Simulation summary

transition state for P diffusion into Al/Ir-terminated IrAl(110), θ = 2.0 P atoms nm⁻², between the preferred surface site and the preferred subsurface site 2.15–4.3 Å deep
functional: rev-vdW-DF2
remark: a whole plane shifted sideways, so it may depend on the slab's size; rough, as the saddle is mainly a motion of other atoms; the saddle leads to a state with a displaced host atom
lower transverse-mode frequency of phosphorus in the rigid-lattice approximation: 288 cm⁻¹
larger of the two phosphorus normal-mode frequencies transverse to the reaction path with the host immobilized: 456 cm⁻¹